DFT results

Formula & Space group & Case & Functional & Electronic density of states near the Fermi level (within about 0.2 eV) [states/eV per atom] \\
\hline
In4SbTe3S & Cm & - & r2SCAN & 0.238 \\
Zr3S3Se2Te & P3m1 & biaxially strained by +1.6% in the (0001) plane & GFN1-xTB (tight binding) & 0.552 \\